{"formula": "BaSi5PN9", "sg": "P1", "xc": "r2SCAN", "volumetric mass density [g/cm3]": 3.85, "E_hull (compound itself excluded from the hull) [meV atom⁻¹]": 60, "atomization energy per atom [eV per atom]": 5.70}
{"formula": "ζ-Ta4C3", "sg": "R-3m", "xc": "PBE", "volumetric mass density [g/cm3]": 14.54, "E_hull (compound itself excluded from the hull) [meV atom⁻¹]": 5, "atomization energy per atom [eV per atom]": 8.65, "density of states at the Fermi level [per eV per atom]": 0.21}
{"formula": "strontium zinc silicide (SrZnSi)", "sg": "P63/mmc", "xc": "r2SCAN+rVV10", "volumetric mass density [g/cm3]": 4.26, "E_hull (compound itself excluded from the hull) [meV atom⁻¹]": -57, "atomization energy per atom [eV per atom]": 3.34, "density of states at the Fermi level [per eV per atom]": 0.17, "experiment": "density 4.13 g/cm³ (Ni2In type, direct density measurement)"}
{"formula": "Y3Al", "sg": "Pm-3m", "xc": "r2SCAN", "volumetric mass density [g/cm3]": 4.43, "atomization energy per atom [eV per atom]": 4.18, "density of states at the Fermi level [per eV per atom]": 0.786}
{"formula": "BeCN2", "sg": "I-4m2", "xc": "r2SCAN", "volumetric mass density [g/cm3]": 2.15, "E_hull (compound itself excluded from the hull) [meV atom⁻¹]": 57, "atomization energy per atom [eV per atom]": 5.78}
{"formula": "indium vanadium fluoride (InVF3)", "sg": "P63mc", "xc": "r2SCAN+U", "volumetric mass density [g/cm3]": 4.06, "E_hull (compound itself excluded from the hull) [meV atom⁻¹]": 118}
{"formula": "LuHfTaO6", "sg": "P2/c", "xc": "r2SCAN", "volumetric mass density [g/cm3]": 9.41}
{"formula": "NbVMn intermetallic", "sg": "Imma", "xc": "r2SCAN", "volumetric mass density [g/cm3]": 7.59, "E_hull (compound itself excluded from the hull) [meV atom⁻¹]": 48, "atomization energy per atom [eV per atom]": 4.88, "density of states at the Fermi level [per eV per atom]": 0.60}
{"formula": "GdZnI5", "sg": "P4/n", "xc": "r2SCAN", "volumetric mass density [g/cm3]": 4.97, "E_hull (compound itself excluded from the hull) [meV atom⁻¹]": 66, "atomization energy per atom [eV per atom]": 2.85}
{"formula": "Tb2Rh3Cu", "sg": "R-3m", "xc": "r2SCAN", "volumetric mass density [g/cm3]": 11.11, "E_hull (compound itself excluded from the hull) [meV atom⁻¹]": 10, "density of states at the Fermi level [per eV per atom]": 0.76}
{"formula": "Ge3Si7O20", "sg": "I-4", "xc": "r2SCAN", "volumetric mass density [g/cm3]": 2.71, "atomization energy per atom [eV per atom]": 5.96}
{"formula": "Ta9Os5Rh2Ir4 intermetallic", "sg": "I-4", "xc": "PBE", "volumetric mass density [g/cm3]": 18.43, "E_hull (compound itself excluded from the hull) [meV atom⁻¹]": 58, "atomization energy per atom [eV per atom]": 8.20, "density of states at the Fermi level [per eV per atom]": 0.93}